Simulation summary

IrFeTaTi (space group F4̄3m) by r2SCAN meta-GGA => reflectance (450 nm) 52 %, reflectance (550 nm) 51 %, reflectance (633 nm) 56 %, reflectance (650 nm) 57 %
NiMgSi₂ (space group P2₁/m) by r2SCAN meta-GGA => reflectance (450 nm) 50 %, reflectance (550 nm) 46 %, reflectance (633 nm) 43 %, reflectance (650 nm) 44 %
La4Pd12Ge (space group Im-3m) by r2SCAN meta-GGA => reflectance (450 nm) 49 %, reflectance (550 nm) 46 %, reflectance (633 nm) 43 %, reflectance (650 nm) 42 %
ZnInBi (space group F-43m) by r2SCAN+rVV10 => reflectance (450 nm) 64 %, reflectance (550 nm) 76 %, reflectance (633 nm) 70 %, reflectance (650 nm) 70 %
PtLa₄Te₃ (space group Cmmm) by r2SCAN+rVV10 => reflectance (450 nm) 29 %, reflectance (550 nm) 20 %, reflectance (633 nm) 20 %, reflectance (650 nm) 22 %
Y₆C₂NSe₃ (space group C2/m) by r2SCAN meta-GGA => reflectance (450 nm) 28 %, reflectance (550 nm) 30 %, reflectance (633 nm) 29 %, reflectance (650 nm) 29 %
ZnCuBa (space group C2/m) by r2SCAN meta-GGA => reflectance (450 nm) 46 %, reflectance (550 nm) 60 %, reflectance (633 nm) 62 %, reflectance (650 nm) 62 %
Zn₂CuNi₃ (space group P4/mmm) by r2SCAN meta-GGA => reflectance (450 nm) 47 %, reflectance (550 nm) 59 %, reflectance (633 nm) 63 %, reflectance (650 nm) 64 %
LaY2AlC (space group P4/mmm) by r2SCAN meta-GGA => reflectance (450 nm) 55 %, reflectance (550 nm) 50 %, reflectance (633 nm) 48 %, reflectance (650 nm) 48 %
ZnMg₃Sr₄ (space group P4/mmm) by r2SCAN meta-GGA => reflectance (450 nm) 58 %, reflectance (550 nm) 60 %, reflectance (633 nm) 58 %, reflectance (650 nm) 57 %
YSc4Pt5 (space group P4/mmm) by r2SCAN meta-GGA => reflectance (450 nm) 26 %, reflectance (550 nm) 53 %, reflectance (633 nm) 60 %, reflectance (650 nm) 62 %
RuPtP (space group Pnma) by r2SCAN meta-GGA => reflectance (450 nm) 44 %, reflectance (550 nm) 52 %, reflectance (633 nm) 54 %, reflectance (650 nm) 54 %
AgNiTe2 (space group R-3m) by r2SCAN meta-GGA => reflectance (450 nm) 47 %, reflectance (550 nm) 49 %, reflectance (633 nm) 61 %, reflectance (650 nm) 62 %
Ir₂ZrHfCa (space group I4̄m2) by r2SCAN meta-GGA => reflectance (450 nm) 41 %, reflectance (550 nm) 43 %, reflectance (633 nm) 44 %, reflectance (650 nm) 45 %
Sr3Mg2Cu4 (space group C2/m) by r2SCAN meta-GGA => reflectance (450 nm) 61 %, reflectance (550 nm) 70 %, reflectance (633 nm) 72 %, reflectance (650 nm) 72 %
IrScSrO₆ (space group P312) by r2SCAN meta-GGA => reflectance (450 nm) 35 %, reflectance (550 nm) 32 %, reflectance (633 nm) 29 %, reflectance (650 nm) 29 %